We ran DFT (PBE) on GaAlS3 (space group Cc) and found that its me* is 0.39 m0.
We ran vdW-DF-C09 on cubic NaBaZrBiO6 (space group F-43m, No. 216) (+1% biaxial strain parallel to (001)) (remark: doubtful) and found that its me* is 0.33 m0.
We ran r2SCAN meta-GGA on K3LaCl6 (space group Fm-3m) and found that its me* is 0.52 m0.
We ran DFT (PBEsol) on tetragonal PbSc2Te4 (space group I-4m2, No. 119) (pressurized to 3 GPa) (remark: doubtful: the gap is so narrow that the bands may be inverted) and found that its me* is 0.37 m0.
When rhombohedral Pb3AsPO8 (space group R3m, No. 160) (pressurized to 8 GPa) is calculated with vdW-DF-C09, the me* is 0.56 m0.
When ScGaO3 (space group P63/mmc) is calculated with LAK, the me* is 0.40 m0.
We ran DFT (PBE) on tetragonal Pb3SnTi2O9 (space group P4/mmm, No. 123) and found that its me* is 0.74 m0.
When Ga2TeSe (space group P-6m2) (-1.6% uniaxial strain along [11-20]) is calculated with PBE+D3(BJ), the me* is 0.07 m0.